Computed values

With PBEsol on HSE06 geometries, we obtain for Be on Al's site next to a vacancy of N in wurtzite AlN (space group P63mc) (charge -1, spin 1/2, about Cs symmetry, nucleus: Al with 3 N at 1.92 to 1.96 Å, 2.98 Å from the atom with the most spin, mean of 2 alike) (remark: the sign means little, as η is near 1) a ²⁷Al quadrupolar coupling constant of 4.83 MHz.

With PBEsol on HSE06 geometries, we obtain for interstitial Ni in α-Al2O3 (space group R-3c) (charge +1, spin 1/2, about Ci symmetry, nucleus: Al with 6 O at 1.84 to 1.97 Å, 3.67 Å from the atom with the most spin, mean of 2 alike) a ²⁷Al quadrupolar coupling constant of 1.96 MHz and a Voronoi spin population of the atom of 0.002 electrons.